AsCTiV in P-6m2, hexagonal by DFT-r2SCAN → unscreened intraband plasma energy 2.53 eV, minimum principal-axis bare plasma energy ħω_p,min 2.42 eV, position of the lowest plasmon resonance 20.82 eV, plasmonic FOM (−Re ε/Im ε) at 633 nm 0.09, percentage of solar radiation absorbed by an opaque slab 44 %, daylight transmission at 10 nm thickness 28 %
Ca2YZn in P4mm by DFT-r2SCAN → unscreened intraband plasma energy 2.32 eV, position of the lowest plasmon resonance 10.71 eV, plasmonic FOM (−Re ε/Im ε) at 633 nm 0.96, percentage of solar radiation absorbed by an opaque slab 38 %, daylight transmission at 10 nm thickness 45 %, hyperbolic spectral bandwidth Δ(ħω) 0.00 eV
Nb2RuZr in Immm, orthorhombic by DFT-r2SCAN → unscreened intraband plasma energy 5.67 eV, minimum principal-axis bare plasma energy ħω_p,min 4.60 eV, position of the lowest plasmon resonance 10.67 eV, plasmonic FOM (−Re ε/Im ε) at 633 nm 0.01, percentage of solar radiation absorbed by an opaque slab 37 %, daylight transmission at 10 nm thickness 13 %
Au9Mg2Zn3 in C222, orthorhombic by DFT-r2SCAN → unscreened intraband plasma energy 6.23 eV, minimum principal-axis bare plasma energy ħω_p,min 5.82 eV, plasmonic FOM (−Re ε/Im ε) at 633 nm 1.4, percentage of solar radiation absorbed by an opaque slab 22 %, daylight transmission at 10 nm thickness 26 %, hyperbolic spectral bandwidth Δ(ħω) 0.00 eV
B4Ir5Rh in C2/m, monoclinic by DFT-r2SCAN → unscreened intraband plasma energy 6.29 eV, minimum principal-axis bare plasma energy ħω_p,min 5.44 eV, plasmonic FOM (−Re ε/Im ε) at 633 nm 0.10, percentage of solar radiation absorbed by an opaque slab 36 %, daylight transmission at 10 nm thickness 29 %, hyperbolic spectral bandwidth Δ(ħω) 0.00 eV
MnRuY in Imma, orthorhombic by DFT-r2SCAN → unscreened intraband plasma energy 3.64 eV, minimum principal-axis bare plasma energy ħω_p,min 2.89 eV, position of the lowest plasmon resonance 12.91 eV, plasmonic FOM (−Re ε/Im ε) at 633 nm 0.16, percentage of solar radiation absorbed by an opaque slab 39 %, daylight transmission at 10 nm thickness 23 %
L12 Pt3Ga in Pm-3m by DFT-r2SCAN → unscreened intraband plasma energy 4.16 eV, position of the lowest plasmon resonance 21.28 eV, percentage of solar radiation absorbed by an opaque slab 41 %, daylight transmission at 10 nm thickness 9 %, avg. Im ε_inter for λ from 800 to 2500 nm 23
AlIn2Pd3Zr3 in Amm2, orthorhombic by DFT-r2SCAN → unscreened intraband plasma energy 2.57 eV, minimum principal-axis bare plasma energy ħω_p,min 0.94 eV, position of the lowest plasmon resonance 13.71 eV, percentage of solar radiation absorbed by an opaque slab 44 %, daylight transmission at 10 nm thickness 19 %, hyperbolic spectral bandwidth Δ(ħω) 0.22 eV
Bi2S6Ta3 in P6_3/mcm, hexagonal by DFT-r2SCAN → unscreened intraband plasma energy 2.53 eV, position of the lowest plasmon resonance 20.12 eV, percentage of solar radiation absorbed by an opaque slab 63 %, daylight transmission at 10 nm thickness 44 %, hyperbolic spectral bandwidth Δ(ħω) 0.00 eV, avg. Im ε_inter for λ from 800 to 2500 nm 7.8
CaIrGaAl in Cmc21 by DFT-r2SCAN → unscreened intraband plasma energy 4.72 eV, minimum principal-axis bare plasma energy ħω_p,min 2.46 eV, position of the lowest plasmon resonance 14.39 eV, plasmonic FOM (−Re ε/Im ε) at 633 nm 0.83, percentage of solar radiation absorbed by an opaque slab 41 %, daylight transmission at 10 nm thickness 43 %
Ga3Pt4ScY2 in P-4m2, tetragonal by DFT-r2SCAN → unscreened intraband plasma energy 3.45 eV, minimum principal-axis bare plasma energy ħω_p,min 2.78 eV, position of the lowest plasmon resonance 13.49 eV, plasmonic FOM (−Re ε/Im ε) at 633 nm 0.10, percentage of solar radiation absorbed by an opaque slab 43 %, daylight transmission at 10 nm thickness 32 %
La2Pt6SiB in I4mm by DFT-r2SCAN → unscreened intraband plasma energy 3.83 eV, minimum principal-axis bare plasma energy ħω_p,min 3.19 eV, position of the lowest plasmon resonance 13.05 eV, plasmonic FOM (−Re ε/Im ε) at 633 nm 0.30, percentage of solar radiation absorbed by an opaque slab 43 %, daylight transmission at 10 nm thickness 24 %
MgPd3Zr2 in P-3m1, trigonal by DFT-r2SCAN → unscreened intraband plasma energy 3.73 eV, minimum principal-axis bare plasma energy ħω_p,min 3.65 eV, position of the lowest plasmon resonance 12.13 eV, plasmonic FOM (−Re ε/Im ε) at 633 nm 0.28, percentage of solar radiation absorbed by an opaque slab 39 %, daylight transmission at 10 nm thickness 40 %
Al2CuLaSi in I4mm, tetragonal by DFT-r2SCAN → unscreened intraband plasma energy 3.18 eV, minimum principal-axis bare plasma energy ħω_p,min 2.41 eV, position of the lowest plasmon resonance 14.31 eV, percentage of solar radiation absorbed by an opaque slab 41 %, daylight transmission at 10 nm thickness 20 %, hyperbolic spectral bandwidth Δ(ħω) 0.00 eV
Ge3PS4Y8 in R-3m, rhombohedral by DFT-r2SCAN → unscreened intraband plasma energy 2.89 eV, position of the lowest plasmon resonance 16.37 eV, percentage of solar radiation absorbed by an opaque slab 63 %, daylight transmission at 10 nm thickness 44 %, hyperbolic spectral bandwidth Δ(ħω) 0.00 eV, avg. Im ε_inter for λ from 800 to 2500 nm 7.6
La5P4Te in Immm, orthorhombic by r2SCAN+rVV10 → unscreened intraband plasma energy 2.80 eV, minimum principal-axis bare plasma energy ħω_p,min 2.36 eV, position of the lowest plasmon resonance 0.95 eV, threshold photon energy ħω_ib for interband absorption 1.44 eV, transparency window width above the plasmon energy 0.49 eV, percentage of solar radiation absorbed by an opaque slab 67 %
Pd7InAs2 in I4/mmm by DFT-r2SCAN → unscreened intraband plasma energy 4.26 eV, minimum principal-axis bare plasma energy ħω_p,min 4.18 eV, plasmonic FOM (−Re ε/Im ε) at 633 nm 0.46, percentage of solar radiation absorbed by an opaque slab 38 %, daylight transmission at 10 nm thickness 27 %, hyperbolic spectral bandwidth Δ(ħω) 0.00 eV
Ag4Mg5Sn in P4/mmm, tetragonal by DFT-r2SCAN → unscreened intraband plasma energy 7.33 eV, minimum principal-axis bare plasma energy ħω_p,min 6.21 eV, position of the lowest plasmon resonance 9.36 eV, plasmonic FOM (−Re ε/Im ε) at 633 nm 1.5, percentage of solar radiation absorbed by an opaque slab 16 %, daylight transmission at 10 nm thickness 24 %
Bi2Ca6NS in Fm-3m, cubic by r2SCAN+rVV10 → unscreened intraband plasma energy 2.71 eV, position of the lowest plasmon resonance 9.30 eV, percentage of solar radiation absorbed by an opaque slab 68 %, daylight transmission at 10 nm thickness 68 %, avg. Im ε_inter for λ from 800 to 2500 nm 4.8
FeIr4Zn2Zr in P4/mmm, tetragonal by DFT-r2SCAN → unscreened intraband plasma energy 3.61 eV, minimum principal-axis bare plasma energy ħω_p,min 3.49 eV, position of the lowest plasmon resonance 14.50 eV, percentage of solar radiation absorbed by an opaque slab 45 %, daylight transmission at 10 nm thickness 16 %, hyperbolic spectral bandwidth Δ(ħω) 0.00 eV
Ca2LaNSb in P4/mmm, tetragonal by DFT-r2SCAN → unscreened intraband plasma energy 3.42 eV, minimum principal-axis bare plasma energy ħω_p,min 3.12 eV, position of the lowest plasmon resonance 10.82 eV, percentage of solar radiation absorbed by an opaque slab 65 %, daylight transmission at 10 nm thickness 75 %, hyperbolic spectral bandwidth Δ(ħω) 0.00 eV
SZnZr3 in Cmcm, orthorhombic by DFT-r2SCAN → unscreened intraband plasma energy 3.05 eV, minimum principal-axis bare plasma energy ħω_p,min 2.35 eV, position of the lowest plasmon resonance 17.56 eV, percentage of solar radiation absorbed by an opaque slab 46 %, daylight transmission at 10 nm thickness 27 %, hyperbolic spectral bandwidth Δ(ħω) 0.00 eV
Ir7Sn6Y4 in Im-3m, cubic by DFT-r2SCAN → unscreened intraband plasma energy 2.47 eV, position of the lowest plasmon resonance 15.83 eV, percentage of solar radiation absorbed by an opaque slab 52 %, daylight transmission at 10 nm thickness 17 %, avg. Im ε_inter for λ from 800 to 2500 nm 13
LaNiZn4 in P-6m2 by DFT-r2SCAN → unscreened intraband plasma energy 4.62 eV, minimum principal-axis bare plasma energy ħω_p,min 4.33 eV, position of the lowest plasmon resonance 12.25 eV, plasmonic FOM (−Re ε/Im ε) at 633 nm 0.08, percentage of solar radiation absorbed by an opaque slab 37 %, daylight transmission at 10 nm thickness 23 %
Al6AuDy2Si4 in R-3m, rhombohedral by DFT-r2SCAN → unscreened intraband plasma energy 4.18 eV, minimum principal-axis bare plasma energy ħω_p,min 1.42 eV, position of the lowest plasmon resonance 15.72 eV, percentage of solar radiation absorbed by an opaque slab 48 %, daylight transmission at 10 nm thickness 23 %, hyperbolic spectral bandwidth Δ(ħω) 0.48 eV
Ag4Au3Ge in Immm, orthorhombic by DFT-r2SCAN → unscreened intraband plasma energy 6.66 eV, minimum principal-axis bare plasma energy ħω_p,min 5.79 eV, plasmonic FOM (−Re ε/Im ε) at 633 nm 1.2, percentage of solar radiation absorbed by an opaque slab 26 %, daylight transmission at 10 nm thickness 33 %, hyperbolic spectral bandwidth Δ(ħω) 0.00 eV
MnRhRuV in F-43m, cubic by DFT-r2SCAN → unscreened intraband plasma energy 2.86 eV, position of the lowest plasmon resonance 9.88 eV, plasmonic FOM (−Re ε/Im ε) at 633 nm 0.00, percentage of solar radiation absorbed by an opaque slab 36 %, daylight transmission at 10 nm thickness 10 %, avg. Im ε_inter for λ from 800 to 2500 nm 51
AuCa4InPb2 in R-3m, rhombohedral by DFT-r2SCAN → unscreened intraband plasma energy 1.71 eV, minimum principal-axis bare plasma energy ħω_p,min 1.64 eV, position of the lowest plasmon resonance 11.61 eV, plasmonic FOM (−Re ε/Im ε) at 633 nm 1.3, percentage of solar radiation absorbed by an opaque slab 29 %, daylight transmission at 10 nm thickness 41 %
BaPdSb in I4_1md, tetragonal by r2SCAN+rVV10 → unscreened intraband plasma energy 3.15 eV, minimum principal-axis bare plasma energy ħω_p,min 2.65 eV, position of the lowest plasmon resonance 11.66 eV, plasmonic FOM (−Re ε/Im ε) at 633 nm 0.08, percentage of solar radiation absorbed by an opaque slab 57 %, daylight transmission at 10 nm thickness 49 %
BaGeInRh in P4/nmm, tetragonal by DFT-r2SCAN → unscreened intraband plasma energy 4.62 eV, minimum principal-axis bare plasma energy ħω_p,min 0.98 eV, position of the lowest plasmon resonance 10.64 eV, plasmonic FOM (−Re ε/Im ε) at 633 nm 0.54, percentage of solar radiation absorbed by an opaque slab 41 %, daylight transmission at 10 nm thickness 42 %
GaSiSr in P-6m2, hexagonal by DFT-r2SCAN → unscreened intraband plasma energy 4.11 eV, minimum principal-axis bare plasma energy ħω_p,min 3.02 eV, position of the lowest plasmon resonance 12.80 eV, threshold photon energy ħω_ib for interband absorption 0.75 eV, percentage of solar radiation absorbed by an opaque slab 57 %, daylight transmission at 10 nm thickness 37 %
Cu5Mg4Zn in P4/mmm, tetragonal by DFT-r2SCAN → unscreened intraband plasma energy 8.26 eV, minimum principal-axis bare plasma energy ħω_p,min 7.61 eV, position of the lowest plasmon resonance 12.29 eV, plasmonic FOM (−Re ε/Im ε) at 633 nm 0.87, percentage of solar radiation absorbed by an opaque slab 20 %, daylight transmission at 10 nm thickness 24 %